According to r²SCAN, a gold substitutional on silicon in α-quartz silicon(IV) oxide (space group No. 154) (net spin 1 μB at charge -2 and 0 μB at charge -3, in a metastable form at charge -2) (remark: an unsure charge correction; this method missed its lab check) has a charge-state transition level (3-/2-) referenced to the VBM of 5.67 eV and a charge-state transition level (3-/2-) under the CBM of 0.94 eV.